Computed values

Crystal; Case; Method; Remark; Result
NO on the (101) surface of α-cristobalite SiO2 carrying 4.9 Si–CH3 groups per nm²; coverage 0.61 per nm², intact; ωB97M-V//r²SCAN+rVV10; "not checked against measurements; at best metastable, as a reacted form is lower in r2SCAN+rVV10"; E_ads (negative for stable adsorption) -0.15 eV
adsorbed Al(CH3)3 on Ru(0001) with preadsorbed F at 11.8 atoms/nm²; 1.02 nm² cell; optB88-vdW//rev-vdW-DF2; "the same calculation in rev-vdW-DF2 missed its lab check on clean surfaces; it may split as it lands"; adsorption energy (negative values indicate binding) -1.70 eV
Ni(dmap)2 adsorbed on Al/Ni-terminated NiAl(110) precovered with 2.4 CH3 per nm²; 1.64 nm² cell, dmap: 1-dimethylamino-2-propoxide; r²SCAN+rVV10//rev-vdW-DF2; the same calculation in rev-vdW-DF2 missed its lab check on clean surfaces; "adsorption energy (negative values indicate binding) -2.45 eV; coverage-induced change in adsorption energy from the clean surface (positive if weaker) 0.05 eV"
SiH4 on the Si-terminated IrSi(011) surface (axes b < a < c) with a precoverage of 5.1 F per nm²; 1.57 nm² cell; r²SCAN+rVV10//rev-vdW-DF2; "the same calculation in rev-vdW-DF2 missed its lab check on clean surfaces; an adsorbed state may be short-lived; it may split as it lands"; adsorption energy (negative values indicate binding) -0.60 eV
Cl/IrAl(110) (Al/Ir termination, I precoverage 3.9 nm⁻²); 1.02 nm² cell; RPBE//rev-vdW-DF2; the same calculation in rev-vdW-DF2 missed its lab check on clean surfaces; "adsorption energy (negative values indicate binding) -2.30 eV; coverage-induced change in adsorption energy from the clean surface (positive if weaker) 0.48 eV"
MoOF4 adsorbed on Mo(110) precovered with 14.3 Zn per nm²; 1.12 nm² cell; optB88-vdW//rev-vdW-DF2; the same calculation in rev-vdW-DF2 missed its lab check on clean surfaces; adsorption energy (negative values indicate binding) -1.40 eV
SF6 on hydroxylated β-Ga2O3(010) with 5.8 nm⁻² terminal and 5.8 nm⁻² bridging OH; coverage 0.73 per nm², intact; HSE06-D3//r²SCAN+rVV10; not checked against measurements; E_ads (negative for stable adsorption) -0.29 eV
adsorbed F atom on the Si-terminated (011) surface of PtSi (cell axes b < a < c) carrying 12.7 preadsorbed Pt per nm²; 1.58 nm² cell; RPBE//rev-vdW-DF2; "the same calculation in rev-vdW-DF2 missed its lab check on clean surfaces; the surface itself rearranges; the layer has a lower arrangement that the search missed; the layer is metastable"; adsorption energy (negative values indicate binding) -4.74 eV
Al(N(CH3)2)3 adsorbed on Al-terminated RuAl(100) precovered with 1.9 acac per nm²; 1.61 nm² cell, acac: acetylacetonate; rev-vdW-DF2; this method missed its lab check on clean surfaces; "adsorption energy (negative values indicate binding) -2.95 eV; coverage-induced change in adsorption energy from the clean surface (positive if weaker) 0.01 eV"
O3 adsorbed on Ge(110)-(1×1)-H with monolayer H termination of the top Ge atoms; coverage 0.74 per nm², intact; RPBE-D3//r²SCAN+rVV10; "not checked against measurements; the gap nearly closes, so it's sensitive to the cell and method; at best metastable, as a reacted form is lower in r2SCAN+rVV10"; E_ads (negative for stable adsorption) -0.37 eV
Al(Me-amd)Cl2 adsorbed on Al/Cu-terminated η2-CuAl(001) (axes b < c < a); Me-amd: N,N'-dimethylacetamidinate; r²SCAN+rVV10//rev-vdW-DF2; the same calculation in rev-vdW-DF2 missed its lab check; "adsorption energy (negative values indicate binding) -2.19 eV; formation energy relative to Al(s), CH4(g), NH3(g), HCl(g) and H2(g) -0.80 eV"
CF3 on hydroxylated anatase TiO2(001) with 4.7 terminal OH per nm²; coverage 0.78 per nm², intact; r²SCAN+rVV10; "not checked against measurements; a self-trapped state could be lower; the gap nearly closes, so it's sensitive to the cell and method; the real surface's reconstruction is left out; at best metastable, as a reacted form is lower in r2SCAN+rVV10; a bond of the surface opens"; E_ads (negative for stable adsorption) -2.07 eV